DFT results

With HSE06 hybrid DFT, we obtain for Cr on Ti's site in rutile TiO2 [P42/mnm] (charge 0, spin 1, about C2 symmetry, nucleus: Ti with 6 O at 1.85 to 2.09 Å, 3.55 Å from the atom with the most spin, mean of 2 alike) (remark: hardly checked against measurements for such a metal) a ⁴⁷Ti isotropic hyperfine coupling constant of -0.90 MHz and an A$_{dip}$(⁴⁷Ti) (A∥ = A$_{iso}$ + 2A_dip) of -0.24 MHz.

With r2SCAN on HSE06 geometries, we obtain for a titanium atom occupying a magnesium lattice site in rock salt magnesium oxide (charge +1, spin 1/2, about D4h symmetry, nucleus: Ti with 6 O at 2.01 to 2.09 Å, part of the defect and with the most spin) (remark: transition-metal guests' couplings missed their lab check; much of the isotropic part may be the PAW potential's error; the orbital term is left out, and may be large; in a test radical the isotropic part was over 25% off the all-electron value) a ⁴⁷Ti isotropic hyperfine coupling constant of 27.0 MHz.

With HSE06 hybrid DFT, we obtain for a titanium atom occupying a hafnium lattice site in hafnon (hafnium silicate) (charge -1, spin 1/2, about D2d symmetry, nucleus: Ti with 8 O at 2.12 to 2.27 Å, part of the defect and with the most spin) (remark: transition-metal guests' couplings missed their lab check; much of the isotropic part may be the PAW potential's error; the orbital term is left out, and may be large) a ⁴⁷Ti isotropic hyperfine coupling constant of 46.6 MHz.

Calculations on a molybdenum atom occupying a titanium lattice site in tetragonal strontium titanate [I4/mcm] (charge 0, spin 1, about C4h symmetry, nucleus: Ti with 6 O at 1.93 to 2.00 Å, 3.93 Å from the atom with the most spin, mean of 4 alike) with r2SCAN on HSE06 geometries (remark: hardly checked against measurements for such a metal; much of the isotropic part may be the PAW potential's error; some of the distortion may be the host's own; the orbital term is left out, and may be large; in a test radical the isotropic part was over 25% off the all-electron value) yield a ⁴⁷Ti isotropic hyperfine coupling constant of 0.86 MHz.

With r2SCAN on HSE06 geometries, we obtain for a defect pair of a titanium atom occupying a hafnium lattice site and hydrogen at an interstitial site in ordered Hf$_{0.5}$Zr$_{0.5}$O$_2$ [Pc] (polar orthorhombic phase, Hf and Zr in alternate (001) planes, charge 0, spin 1/2, about C1 symmetry, nucleus: Ti with 7 O at 2.08 to 2.36 Å and 1 H at 2.30 Å, part of the defect and with the most spin) (remark: transition-metal guests' couplings missed their lab check; much of the isotropic part may be the PAW potential's error; the orbital term is left out, and may be large; in a test radical the isotropic part was over 25% off the all-electron value) a ⁴⁷Ti isotropic hyperfine coupling constant of 25.4 MHz.

With HSE06 hybrid DFT, we obtain for Li on Al's site next to Ti on Al's site in wurtzite AlN [P63mc] (charge +1, spin 1, about C1 symmetry, nucleus: Ti with 4 N at 1.84 to 1.94 Å, part of the defect, 5.0 Å from the atom with the most spin) (remark: transition-metal guests' couplings missed their lab check; the ground state is unsure) a ⁴⁷Ti isotropic hyperfine coupling constant of -0.26 MHz and an A$_{dip}$(⁴⁷Ti) (A∥ = A$_{iso}$ + 2A_dip) of 0.05 MHz.

With r2SCAN on HSE06 geometries, we obtain for a defect pair of a beryllium atom occupying a silicon lattice site and a titanium atom occupying a silicon lattice site in 4H-silicon carbide (4H polytype, charge -1, spin 1/2, on the hexagonal site of Si and the quasi-cubic site of Si, about C1 symmetry, nucleus: Ti with 4 C at 1.95 to 2.06 Å, part of the defect, 4.42 Å from the atom with the most spin) (remark: transition-metal guests' couplings missed their lab check; in a test radical the isotropic part was over 25% off the all-electron value) a ⁴⁷Ti isotropic hyperfine coupling constant of -0.60 MHz and an A$_{dip}$(⁴⁷Ti) (A∥ = A$_{iso}$ + 2A_dip) of -0.60 MHz.